{"compound": "Cu2Al3", "space_group": "P-3m1", "system": "+2% uniaxial strain along [11-20], other dimensions held", "method": "HSE06", "computed VBM–CBM gap [eV]": 0.00}
{"compound": "Cu2HfAs2", "space_group": "P-3m1, No. 164", "method": "r²SCAN+D3(BJ)+SOC", "computed VBM–CBM gap [eV]": 0.00}